First-principles data

[rev-vdW-DF2//r2SCAN+rVV10] H2Se adsorbed on the clean m-HfO2(-111) surface, adsorbed without dissociation, 0.76/nm² (remark: not checked against measurements; at best metastable, as a reacted form is lower in r2SCAN+rVV10): adsorption energy, negative when adsorption is favourable = -0.59 eV
[rev-vdW-DF2] SiH3Cl adsorbed on Si-terminated tetragonal MoSi2(112) precovered with 2.4 (CH3)3CN per nm², surface cell area 1.65 nm² (remark: this method missed its lab check on clean surfaces): surface binding energy of the adsorbate, Eb (negative if bound) = -0.34 eV
[optB88-vdW//rev-vdW-DF2] Al(CH3CH(CH2)CH3)3 adsorbed on Al/Ni-terminated NiAl(110) precovered with 1.2 iPr-amd per nm², 1.64 nm² cell, iPr-amd: N,N'-diisopropylacetamidinate (remark: the same calculation in rev-vdW-DF2 missed its lab check on clean surfaces; it may split as it lands): surface binding energy of the adsorbate, Eb (negative if bound) = -0.85 eV
[r2SCAN+rVV10//rev-vdW-DF2] SiHCl3 adsorbed on Si-terminated Mo3Si(110) precovered with 11.8 N per nm², 1.35 nm² cell (remark: the same calculation in rev-vdW-DF2 missed its lab check on clean surfaces; the surface itself rearranges; the layer rearranges into a lower form than its reference; may include a further rebuilding of the surface): surface binding energy of the adsorbate, Eb (negative if bound) = -0.54 eV